GFN1-xTB (tight binding) predicts that CaF2-type cobalt disilicide (sheared by +4.5% between the [110] and [001] axes) has a strain energy E_s of 4.935 meV per atom and a shear stress component of 2.476 GPa.
r2SCAN meta-GGA predicts that gallium(II) sulfide (space group R-3m) (-3% [1-100] uniaxial strain, lateral dimensions fixed) (remark: doubtful: it includes the strain energy of another functional's geometry) has a strain energy E_s of 9.075 meV per atom.
MACE-MPA-0 (machine-learned potential) gives Y2O3 (space group P21/m) (-0.75% biaxial strain in the (010) plane) a strain energy E_s of 1.614 meV per atom and an average of the two in-plane principal stresses (tension taken as positive) of -2.468 GPa.
DFT (PBE) predicts that CdSnO3 (space group R32) (+3% biaxial strain in the (11-20) plane, other dimensions held) has a strain energy E_s of 19.46 meV per atom and an average of the two in-plane principal stresses (tension taken as positive) of 7.480 GPa.
bond-order (force field) predicts that wurtzite cadmium selenide (space group P6_3mc) (+3% [0001] uniaxial strain, lateral dimensions fixed) has a strain energy E_s of 6.826 meV per atom and a uniaxial stress (+ tensile, − compressive) of 2.574 GPa.
PET-OMat-S (machine-learned potential) gives Ta2Nb3C5 (space group R-3m) (biaxial ε_∥ = -0.5%, (0001) plane) a strain energy E_s of 0.878 meV per atom and an average of the two in-plane principal stresses (tension taken as positive) of -2.483 GPa.
CHGNet 0.3.0 (machine-learned potential) predicts that indium niobate (space group Cmmm) (biaxial ε_∥ = +2%, (001) plane) has a strain energy E_s of 7.375 meV per atom and an average of the two in-plane principal stresses (tension taken as positive) of 4.394 GPa.
r2SCAN meta-GGA gives HfRhGe (space group P-62m) (-3% equibiaxial strain in (0001), other strain components zero) (remark: doubtful) a strain energy E_s of 42.91 meV per atom.
DFT (PBE) gives HZO (space group P-4m2) (biaxial ε_∥ = +0.8%, (001) plane) a strain energy E_s of 2.240 meV per atom and an average of the two in-plane principal stresses (tension taken as positive) of 4.271 GPa.
PET-OMat-S (machine-learned potential) gives Mn7FeNi8 (space group Fmmm) (uniaxial [100] strain of +1%) (remark: doubtful) a strain energy E_s of 0.102 meV per atom and a uniaxial stress (+ tensile, − compressive) of 0.260 GPa.
PET-OMAD-S (machine-learned potential) predicts that rock-salt PbSe (space group Fm-3m) (-3% uniaxial strain along [111]) has a strain energy E_s of 2.175 meV per atom and a uniaxial stress (+ tensile, − compressive) of -0.792 GPa.
CHGNet 0.3.0 (machine-learned potential) predicts that Fe2Se3O9 (space group P6_3/m) (+3% [0001] uniaxial strain, lateral dimensions fixed) (remark: not the ground state) has a strain energy E_s of 3.060 meV per atom and a uniaxial stress (+ tensile, − compressive) of 2.010 GPa.